Simulation summary

| crystal | symmetry | theory | formation energy per atom [eV/atom] |
|---|---|---|---|
| AuInSn | P42/mmc | MS-B86bl | -0.3 |